DFT results

| formula | case | functional | remark | Hall carrier density at 295 K from the absolute value of the average Hall coefficient [×10²² cm⁻³] | carrier Hall mobility normalised to a mean free path of 1 nm at 295 K [cm2/V·s] |
|---|---|---|---|---|---|
| orthorhombic tungsten diphosphide | crystal structure from r2SCAN, cell edges a, c, b in order of increasing length | LAK + Boltzmann transport with a constant mean free path | the same calculation in r2SCAN missed its lab check; so anisotropic that a polycrystal's value can lie far from the mean | 0.950 | 1.54 |